Calculated properties

Formula  Symmetry  System  observed  Method  Remark  Result
pyroxene NaGe2VO6  -  -  -  r²SCAN+U  -  calculated energy gap 1.75 eV
double perovskite CuSr2TeO6  -  -  -  r²SCAN+U+rVV10  -  ΔHf -2.14 eV atom⁻¹
Co3TeO6  C2/c  -  -  r²SCAN+U  -  shear modulus of elasticity 56 GPa; Young's modulus (Y) 147 GPa
Ca2PI  R-3m  -  -  HSE  -  net magnetization 0.00 μB/atom
RhTiSb  P4/nmm  -  -  r²SCANh  -  average volume per atom 17.5 Å^3/atom
Mg2SiO4  P-3m1  -  Mg2SiO4 (forsterite, Pnma): band gap = 7.8 eV  HSE  -  calculated energy gap 6.67 eV
PbCo6Gd12  Im-3  -  -  r²SCAN  -  shear modulus of elasticity 27 GPa; Young's modulus (Y) 68 GPa
NaCl-type TmN  -  -  -  G0W0@HSE06  4f levels left out  lowest direct QP gap from one-shot GW starting from HSE06 1.94 eV; difference between the lowest direct and fundamental band gaps (E_dir − Eg) from G₀W₀ on top of HSE06 0.55 eV
ScFe4Si2  Pnnm  -  -  PBEsol+DMFT at 600 K with a fixed double counting, paramagnetic  -  DMFT spectral gap in the paramagnetic state 0.0 eV; DMFT mass enhancement 2.60; Sommerfeld parameter γ per f.u. in dynamical mean-field theory (DMFT) 90.3 mJ/(mol K²); highest DMFT-calculated instantaneous local moment along the quantization axis 2.08 μB; largest long-time local moment (z component, paramagnetic DMFT) 1.20 μB
HfCuGa  P63mc  (0001) surface  -  r²SCAN  -  surface energy γ 2.14 J m-2
(10-11) GaNiHf surface  P-62m  without spin polarization  -  r²SCAN  -  surface energy γ 2.11 J m-2
(111) double perovskite RuNdSr2O6 surface  -  -  -  r²SCAN  4f levels left out  ionization potential 5.00 eV
(110) ordered BeTe0.5Se0.5 surface  I-42d  -  -  r²SCAN  -  surface energy γ 0.47 J m-2
IrMn5  Cmmm  -  -  SCAN  -  calculated energy gap 0.00 eV
zinc-blende AlP  -  -  cohesive energy = 4.26 eV per atom  diffusion Monte Carlo on cohesion (with LDA's fixed nodes)  -  DMC cohesive energy 4.23 eV atom⁻¹
NiTa3B3  Cmcm  -  -  r²SCAN  -  calculated energy gap 0.00 eV